Computed values

Pm-3m FeRh(100) on Fm-3m MgO(100), fit 2 by r2SCAN+rVV10 -> shortest interatomic distance across the interface 2.34 Å, interface dipole barrier 1.62 eV
Pm-3m LaZn(110) on F-43m BAs(110) by r2SCAN+rVV10 (remark: this method failed a lab check: work of separation) -> W_sep 2.05 J/m2